According to B2GP-PLYP-D3(BJ)//ωB97X-D3(BJ), I⁻ formation from gaseous CI2 by electron-induced ion-pair dissociation, leaving CI⁺ (remark: not checked against measurements) has an Eth (thermochemical, 0 K) of 7.63 eV.
According to HSE06 on r²SCAN+rVV10 geometries, Pca2₁ Hf0.5Zr0.5O2 with 3.12% Be on cation sites, compensated by vacancies on 1.56% of O sites (fully relaxed Zr16Hf15BeO63 supercell, one special quasi-random structure) (remark: not checked against measurements) has a calculated band gap (counting any defect levels) of 5.44 eV.
According to PBEsol ΔSCF on r²SCAN+rVV10 geometries, a C atom (bonded to 2 H, C and Ga) of intact adsorbed GaEt3 on bare (110) face of RuAl (areal coverage of 1.00 per square nanometer) (remark: its lab check passed, but had no case like this; partly dissociated, with a bond stretched by over 18%; at best metastable, as a reacted form is lower) has a BE(C 1s) relative to the Fermi edge with single-line experimental calibration of 283.82 eV.
At the PBEsol level, a random distribution of B on the N sublattice of HfN (Fm-3m) (c = 2.9/100 per lattice site, or 6% relative to N sites only) shows a density of 13.9 g/cc and a volume dilatation referred to a perfect lattice of as many sites (uncertain by no less than 0.5 percentage points) of 1.2 %.
At the optB88-vdW//r²SCAN+rVV10 level, the reaction [C2H3O2]* + Ru(EtCp)2 → EtCp* + [C2H3O2]Ru(EtCp)* (Ru(EtCp)2 = bis(ethylcyclopentadienyl)ruthenium) at a full inhibitor layer of acetic acid (bound by AcOH + OH* → C2H3O2* + H2O; 5.6 per nm²) on Cu2O(100) with a bridging OH density of 5.6 nm⁻², as a model of the native oxide on Cu (lateral cell area: 1.43 nm²) (remark: not checked against measurements; a surface atom is drawn up, over an unknown barrier) shows an E(adsorbed products) − E(separated reactants) of 3.29 eV.
At the PBE0-D3(BJ)//ωB97X-D3(BJ) level, the gas-phase protolysis Pt(CH3)3Cp + CH3OH → Pt(CH3O)(CH3)2Cp + CH4 (remark: the same calculation in ωB97M-V missed its lab check on activation energies) shows an enthalpic barrier at 298 K from infinitely separated reactants along the singlet reaction path of 167.7 kJ/mol.
At the RPBE on rescaled r²SCAN geometries level, a free-standing wire, 0.58 nm across and running along [010], of IrSi (Pnma) (6 atoms per unit cell, composition Ir3Si3) (remark: not checked against measurements) shows an E − E_bulk per atom at 0 K of 1.144 eV per atom and an excess energy per unit nominal surface area at 0 K of 1.83 J/m².
At the harmonic transition-state theory on rev-vdW-DF2 level, the surface reaction SiHOCH(CH2N(CH3)2)(CH3)(ads) → dmap(ads) + SiH(ads) on Ni/Si-terminated NiSi(111) (dmap: 1-dimethylamino-2-propoxide) (remark: this method missed its lab check on barriers; the surface itself rearranges; the saddle has no imaginary mode on a rigid slab; the barrier may be too low, as DFT didn't follow the whole path) shows a log10 k_fwd (s⁻¹) at 200 °C of 12.4, a log10 k_fwd (s⁻¹) at 300 °C of 12.4 and a log10 k_fwd (s⁻¹) at 400 °C of 12.5.
According to ωB97M-V//ωB97X-D3(BJ), the gas-phase ion-pair formation e⁻ + Sn(dmamp)2 → Sn(dmamp)⁺ + dmamp⁻ + e⁻ (dmamp: 1-dimethylamino-2-methyl-2-propoxo) (remark: not checked against measurements) has an Eth (thermochemical, 0 K) of 7.47 eV.
At the scalar-relativistic CCSD(T) level, an isolated system of one neutral fluorine atom and one neutral tin atom (lowest electronic state found, relative to the separated-atom limit) (remark: not checked against measurements) shows a two-body interaction energy at 0.2 Å separation of 8321.1 eV, a two-body interaction energy at 0.25 Å separation of 5123.4 eV, a two-body interaction energy at 0.3 Å separation of 3364.0 eV, a two-body interaction energy at 0.35 Å separation of 2338.7 eV, a two-body interaction energy at 0.4 Å separation of 1686.6 eV and a two-body interaction energy at 0.45 Å separation of 1229.3 eV.
At the HSE06 ΔSCF on r²SCAN geometries level, a Zn atom (with a share of the trapped electrons; neighbours O at 1.96, 2.09 and 2.19 Å; nearest metal Ga at 2.57 Å; 1.72 Å from the defect) at an O vacancy (charge 0; the missing O was bonded to 1 In, 1 Ga and 2 Zn; nearest metals Ga at 1.6 Å, Zn at 1.7 Å, In at 2.4 Å, Zn at 2.6 Å and Zn at 3.3 Å) in In-Ga-Zn oxide (amorphous, 1:1:4 metal atomic ratio) (remark: not checked against measurements; a learned potential made the glass) shows a XPS chemical shift ΔEb of the Zn 2p level relative to its mean in the defect-free film of 0.34 eV.
According to r2SCAN, O at the coincidence interface of Rh(111) with bcc Ta(110) (one solute atom per 0.75 nm², matched at 6:5 surface cells, rotated by 19.5°, Ta strained by -0.4% and -2.4%) (remark: this method missed its lab check; an idealized interface, with no sites tried inside the Ta; the host has moments that may be an artifact; the conductor would break within itself first) has a Rice-Wang ΔW_sep per solute, solute retained on the cleaved Rh surface (< 0 embrittling) of 1.43 eV and a change in work of separation per unit area (solute on the Rh fracture surface) of 0.31 J/m².
According to LAK on r²SCAN geometries, an O atom (neighbours In at 2.09 Å (which has 5 O), In at 2.14 Å (5 O), In at 2.22 Å (5 O), In at 2.32 Å (5 O); 2.66 Å from the defect) at an O vacancy (charge +2; the missing O was bonded to 3 In; nearest metals In at 2.3 Å, In at 2.5 Å, In at 2.7 Å, Ga at 3.2 Å and Ga at 3.6 Å) in amorphous InGaZnO4 of low density (4.75 g/cm³) (remark: such values missed their lab check; a learned potential made the glass) has a ¹⁷O quadrupole coupling C_Q (eQV_zz/h) of -2.98 MHz and a quadrupole asymmetry parameter η of 0.55.
According to rev-vdW-DF2, SiH2Cl2 adsorbed on the (10-12) facet of NbSi2 with Si as the terminating layer (remark: some starts fell apart, so it may be short-lived) has a shortest Si–Nb bond length between adsorbate and surface of 2.66 Å, a shortest Si-Si bond length at the adsorbate/surface interface of 2.68 Å, a shortest H–Nb bond length between adsorbate and surface of 1.90 Å, a maximum Cl–Si bond distance in the adsorbate of 2.12 Å and a maximum Si–H bond distance in the adsorbate of 1.70 Å.
According to r2SCAN, interstitial O at the Σ9 (221)[1-10] symmetric tilt grain boundary in CsCl-type NiAl (A = 0.74 nm² per solute) (remark: not checked against measurements) has an E_seg at the most stable site, relative to a bulk NiAl interstitial site (negative = bound) of -2.00 eV.
At the harmonic transition-state theory on optB88-vdW//rev-vdW-DF2 level, the H-transfer step from adsorbed BHN(CH3)2 to the Mo(111) surface, BHN(CH3)2* → BN(CH3)2* + H* (remark: the same calculation in rev-vdW-DF2 missed its lab check on barriers) shows a log10 k_fwd (s⁻¹) at 200 °C of 11.3, a log10 k_fwd (s⁻¹) at 300 °C of 11.7, a log10 k_fwd (s⁻¹) at 400 °C of 11.9 and a log10 of the reverse rate constant in s⁻¹ at 300 °C, per site at unit coverages of 9.8.
At the r²SCAN+SOC level, Mg3Ir (P63cm) (r2SCAN structure) shows a mean Fermi velocity vF of 6.43 ×10⁵ m/s.
According to r²SCAN+rVV10, the reaction OH(surface) + HF(g) → F(surface) + H2O(g) on hydroxylated monoclinic ZrO2(-111) surface bearing 4.5 bridging OH/nm², after 0.8 OH/nm² were substituted by F (lateral cell area of 1.33 nm²) (remark: not checked against measurements) has a mean energy of reaction for building up this coverage from zero of -0.56 eV.
At the r2SCAN level, an O atom (bonded to 1 In and 3 Zn at 1.98 to 2.18 Å) in In-Ga-Zn oxide (amorphous, 4:2:3 metal atomic ratio) (no defects, quench #1) (remark: such values missed their lab check; a learned potential made the glass) shows a ¹⁷O quadrupole coupling C_Q (eQV_zz/h) of -3.45 MHz and a quadrupole asymmetry parameter η of 0.32.
According to B3LYP-D4/C-PCM, the transition state in the aqueous cleavage of the Ge-H bond of GeH(GeH3)2-H (a cluster model of germanium) by HF2⁻ (4 further explicit waters, etchant at 1 mol/L, direct path with no adduct; at this point: Ge-F forms, Ge-H breaks and H transfer) has a distance between the central Ge and the leaving H of 1.944 Å, an imag. freq. (abs. value) of 535 cm⁻¹, a forming Ge–F bond distance of 2.028 Å and an attack angle relative to the bond to the leaving group of 175 deg.
According to r2SCAN, Pca2₁ HfO2 with 3.12% Be on cation sites, compensated by vacancies on 1.56% of O sites (unstressed, a single quasi-random Hf31BeO63 supercell, uniform P reversal in which polar and spacer layers trade places) (remark: not checked against measurements; another path to the same state is lower) has an energy barrier for polarization reversal of 59.2 meV per formula unit.
According to r²SCAN+SOC + Boltzmann transport with a constant mean free path, SrHgSn (P63mc) (structure optimized with r2SCAN) (remark: the same calculation in r2SCAN missed its lab check; its Fermi surface is small, so slight doping could change this greatly) has an ordinary low-field Hall coefficient RH for B ∥ a at 295 K (negative for electrons) of -39.1 ×10⁻¹⁰ m³/C, a normal Hall coefficient at 295 K in a weak magnetic field parallel to c (negative for n-type conduction) of -154 ×10⁻¹⁰ m³/C and an ordinary Hall coefficient R0 in the weak-field limit at 295 K, averaged over directions (negative for electron-like carriers) of -77.4 ×10⁻¹⁰ m³/C.
According to ωB97M-V without VV10//ωB97X-D3(BJ), gaseous AlMe2(OPh) (name: dimethyl(phenoxo)aluminium) has a permanent electric dipole moment of 1.39 D.
At the HSE06 level, the point defect F_i in cubic AlSb (remark: a lower state may be missing; spin-orbit coupling matters here, and is left out; this method missed its lab check) shows a (+1/-1) charge transition level above the VBM of 0.23 eV and a (+1/-1) charge transition level below the CBM of 1.52 eV.
At the LAK + Boltzmann transport with a constant mean free path level, La3Pd4Ge4 (Immm) (r²SCAN geometry, a < b < c setting) (remark: the same calculation in r2SCAN missed its lab check; so anisotropic that a polycrystal's value can lie far from the mean) shows a 295 K Hall concentration (unsigned, from the mean Hall coefficient) of 2.93 ×10²² cm⁻³ and a Hall mobility μH at 295 K per nanometer of mean free path of 1.16 cm² V⁻¹ s⁻¹.
At the HSE06 level, Mn on Si's site in zinc-blende SiGe (F-43m) (an ordered alloy, in its lowest form at each charge) (remark: not checked against measurements) shows a (0/-1) charge transition level above the VBM of 0.39 eV, a dε(0/-1)/dP, referenced to the VBM of 3 meV/GPa and a d[EC − ε(0/-1)]/dP of -21 meV/GPa.
According to r²SCAN+rVV10, La- and F-doped o-ZrO2 (Pca2₁), La on 3.12% of cation sites and F on 1.56% of anion sites (unstressed, one Zr31LaO63F SQS, uniform polarization inversion, SA-type oxygen displacement across the cation planes, Pbcm structure on the path) has a volume per cation at the transition state of 33.48 Å3 and a calculated band gap (at the transition state) of 4.43 eV.
At the B2GP-PLYP-D3(BJ)//ωB97X-D3(BJ) level, the process SiCl2BrI(g) + e⁻ → SiCl2Br(g) + I⁺(g) + 2e⁻ (remark: not checked against measurements) shows an Eth (thermochemical, 0 K) of 13.30 eV.
At the HSE06 ΔSCF level, a Si atom (bonded to 1 H at 1.47 Å, 2 O at 1.62 to 1.63 Å and 1 Si at 2.39 Å; bonded to the added H; 0.1 Å into the amorphous SiO2 from the Si/SiO2 interface at the channel's upper face) at interstitial H (charge +1; 1.3 Å into the amorphous SiO2 from the Si/SiO2 interface at the channel's upper face) in a stack of HfO2/SiO2 gate stack on Si(001) (remark: atoms' shifts narrowly missed their lab check; one small model of the interface; the frozen core made Si's shifts 12% too large in test molecules) shows a Si 2p chemical shift relative to the same atom in the absence of the defect of 0.56 eV.
At the r²SCAN+rVV10 level, the reaction Si-O + H2O → Si-OH + H-O of one molecule with one Si-O bond in SiOₓ glass (x = 1.75, simulated as Si40O70) (single typical site: bond length 1.62 Å, Si under attack with 4 O neighbors, departing O with 2 Si neighbors and a bond angle of 125°) (remark: this method missed its lab check on reaction energies; the glass is a bond-switching model) shows an energy change on reaction, starting from the free gas and the gas-free glass (negative when favoured) of 0.57 eV.
According to r²SCAN-D4//ωB97X-D3(BJ), gaseous Rh(C2H4)2⁺ (singlet, cation of: bis(ethylene)rhodium) (remark: a ground state's spin is unsure) has a singlet-to-triplet electronic energy change of 0.24 eV.
According to ωB97M-V/SMD//B3LYP-D4, the first transition state in the aqueous cleavage of the Si-N bond of Si(OH)2F-NHSiH3 (a cluster model of silicon nitride) by HF with H3O⁺ (3 further explicit waters, etchant at 1 mol/L, its parts already together, associative path; at this point: Si-F forms and H transfer) has a Wiberg bond index (WBI) for the Si-N bond to the departing group of 0.56, an IAO charge on the central Si atom of 1.96 e, an IAO partial charge of the leaving nitrogen atom of -0.97 e and a Si-F Wiberg bond order (forming bond) of 0.16.